We ran r2SCAN on an O vacancy with added NH near the interface of amorphous Al₂O₃ on amorphous In₃GaZn₂O₈ (0.4 Å from interface 1 on the amorphous In₃GaZn₂O₈ side) (remark: one site in one model; one charge is only metastable; the glass itself may hold the carrier; the passivant doesn't stay bonded at the defect; includes a wider rearrangement of the stack; an unsure charge correction; its depth differs with its charge; the same calculation in HSE06 missed its lab check) and found that its E(+6/+5) − EV, with EV of amorphous In₃GaZn₂O₈ is 1.27 eV and its E(+5/+4) − EV, with EV of amorphous In₃GaZn₂O₈ is -0.10 eV.
When O_i near the a-HfO₂/a-In₃GaZn₂O₈ interface (a-In₃GaZn₂O₈, 4.3 Å from interface 2, neighbours 1 In + 2 O at q = +2, 3 In + 1 Zn at q = -2) is calculated with TASK (remark: one site in one model; one charge is only metastable; the glass itself may hold the carrier; not converged with the cell's size; its depth differs with its charge; the same calculation in HSE06 missed its lab check), the E(+2/+1) − EV, with EV of amorphous In₃GaZn₂O₈ is -0.10 eV and the E(+2/0) − EV, with EV of amorphous In₃GaZn₂O₈ is -0.39 eV.